Compound; Case; Functional; Remark; Result
Cu substituting for Mo at the coincidence interface of tetragonal MoSi2(110) with N-terminated TiN(111); one solute atom per 0.71 nm², matched at 4:9 surface cells, rotated by 0.1°, TiN strained by 0.9% and 0.6%; r²SCAN; "not checked against measurements; an idealized interface, with no sites tried inside the TiN; the solute relaxes over 1 Å off that site"; E_seg at the most stable segregation site, relative to a substitutional site in bulk MoSi2 (negative if bound) -2.83 eV
P substituting for Si at the coincidence interface of tetragonal MoSi2(110) with β-Si3N4(0001); on the highest-compression Si site, 1 solute per 0.53 nm², 3:1 surface-cell ratio, 29.9° in-plane rotation, Si3N4 under 3.1% and 2.8% strain; r²SCAN; "not checked against measurements; an idealized interface, with no sites tried inside the Si3N4"; E_seg vs. substitutional solute in bulk MoSi2 (E_seg < 0: segregation favored) 0.10 eV
Al substituting for Mo at the (103)[010] symmetric tilt grain boundary in C11b MoSi2; one solute atom per 0.99 nm²; r²SCAN; not checked against measurements; E_seg at the most stable segregation site, relative to a substitutional site in bulk MoSi2 (negative if bound) -0.52 eV